Task: estimate the r²SCAN+rVV10 result for ZnSb4(NH3)6S7 [P-1].
Answer: m_e* 0.81 m_e

Task: estimate the DFT (r2SCAN) result for Li2Au5Cd [I4/mmm].
Answer: R(450 nm) 60 %, R(550 nm) 67 %, R(633 nm) 83 % and R(650 nm) 85 %

Q: What does DFT (r2SCAN) give for YbAc2Mg [Fm-3m]?
A: The optical dielectric constant (real part, 633 nm) is 2.4 and the imaginary part of the relative permittivity at 633 nm is 21.

Task: estimate the DFT (r2SCAN) result for Y2Mo3O12 [Pba2].
Answer: hole mass along the a-axis 36 m_e